Calculated properties

* anatase TiO2 co-doped with 1 Mg and 1 W on Ti sites per 16 formula units, lowest arrangement found, stress-free, space group Pmm2, the ideal anatase cell's axes a ≤ b: r2SCAN+rVV10 (remark: not checked against measurements) cell parameter a 3.784 angstrom, cell length b 3.788 angstrom, unit-cell dimension c 9.555 angstrom, volume per formula unit 34.24 Å3
* AlN with dual cation substitution by In (8.33%) and Y (8.33%) in the layered-hexagonal (h-BN-type) phase, layers held planar, stress-free, one quasi-random Al40In4Y4N48 cell: LDA (remark: not checked against measurements) unit-cell parameter a 3.366 angstrom, cell length c 4.285 angstrom
* polar orthorhombic (Pca21) HfO2 with Na on 6.25% of the cation sites and compensating vacancies on 4.69% of the O sites, stress-free, one quasi-random Hf30Na2O61 cell: GGA-PBEsol (remark: not checked against measurements) unit-cell parameter a 5.201 angstrom, b-axis length 5.035 angstrom, cell length c 5.083 angstrom
* sphalerite-type GaN with Sr and Ge occupying 4.17% and 4.17% of the cation sublattice, respectively, stress-free, one quasi-random Ga44Sr2Ge2N48 cell: r2SCAN+rVV10 (remark: not checked against measurements) unit-cell parameter a 4.529 angstrom
* AlN with dual cation substitution by In (8.33%) and La (8.33%) in the layered-hexagonal (h-BN-type) phase, layers held planar, stress-free, one quasi-random Al40In4La4N48 cell: r2SCAN+rVV10 (remark: not checked against measurements) unit-cell parameter a 3.393 angstrom, cell length c 4.434 angstrom
* Al0.67Sc0.33N with dual cation substitution by Zn (4.17%) and Si (4.17%) in the layered-hexagonal (h-BN-type) phase, layers held planar, stress-free, one quasi-random Al28Sc16Si2Zn2N48 cell: r2SCAN+rVV10 (remark: not checked against measurements) unit-cell parameter a 3.430 angstrom, cell length c 4.283 angstrom
* AlN with dual cation substitution by Ca (8.33%) and Hf (8.33%) in the layered-hexagonal (h-BN-type) phase, layers held planar, clamped to the wurtzite phase's (0001) plane at +1% biaxial strain, one quasi-random Al40Ca4Hf4N48 cell: LDA (remark: not checked against measurements) unit-cell parameter a 3.217 angstrom, cell length c 4.426 angstrom
* rock salt AlN with As on 4.17% of the anion sites, stress-free, Al48N46As2 cell: r²SCAN (remark: not checked against measurements) unit-cell parameter a 4.107 angstrom
* ZnO with dual cation substitution by Li (8.33%) and Sc (8.33%) in the layered-hexagonal (h-BN-type) phase, layers held planar, stress-free, one quasi-random Zn40Li4Sc4O48 cell: LDA (remark: not checked against measurements) unit-cell parameter a 3.383 angstrom, cell length c 4.409 angstrom
* rock salt AlN with Be on 12.5% of the cation sites and Ti on 12.5% of the cation sites, stress-free, one quasi-random Al36Be6Ti6N48 cell: GGA-PBEsol (remark: not checked against measurements) unit-cell parameter a 4.057 angstrom
* Ga/F co-doped SrZrO3 perovskite (1 Ga replacing Zr and 1 F replacing O per 8 f.u.), lowest arrangement found, stress-free, space group P1, pseudocubic axes a ≤ b ≤ c: LDA (remark: not checked against measurements) cell parameter a 4.027 angstrom, cell length b 4.030 angstrom, unit-cell dimension c 4.049 angstrom, volume per formula unit 65.70 Å3, mean octahedron–anion–octahedron bond angle 155.2 degrees, maximum deviation from 90° of the angles between lattice vectors 0.4 degrees
* rock-salt Zn0.67Mg0.33O with 8.33% of the cations replaced by Li and 4.17% of the O atoms removed for charge neutrality, stress-free, one quasi-random Zn28Mg16Li4O46 cell: LDA (remark: not checked against measurements) unit-cell parameter a 4.187 angstrom
* rock salt AlN with Zn on 12.5% of the cation sites and Ge on 12.5% of the cation sites, stress-free, one quasi-random Al36Zn6Ge6N48 cell: LDA (remark: not checked against measurements) unit-cell parameter a 4.063 angstrom
* wurtzite GaN with Zn on 8.33% of the cation sites and Zr on 8.33% of the cation sites, (0001) film at +2% biaxial strain, one quasi-random Ga40Zn4Zr4N48 cell: r²SCAN (remark: not checked against measurements) unit-cell parameter a 3.295 angstrom, cell length c 5.140 angstrom
* polar orthorhombic (space group No. 29) HfO2 co-substituted with La (3.12% of cation sites) and Y (3.12% of cation sites) plus compensating O-site vacancies (1.56% of O sites), stress-free, one quasi-random Hf30LaYO63 cell: HSE06 (remark: not checked against measurements) unit-cell parameter a 5.264 angstrom, b-axis length 5.052 angstrom, cell length c 5.096 angstrom
* In/F co-doped CaTiO3 perovskite (1 In replacing Ti and 1 F replacing O per 8 f.u.), lowest arrangement found, stress-free, space group P1, pseudocubic axes a ≤ b ≤ c: LDA (remark: not checked against measurements) cell parameter a 3.781 angstrom, cell length b 3.796 angstrom, unit-cell dimension c 3.816 angstrom, volume per formula unit 54.73 Å3, mean octahedron–anion–octahedron bond angle 150.8 degrees, maximum deviation from 90° of the angles between lattice vectors 1.6 degrees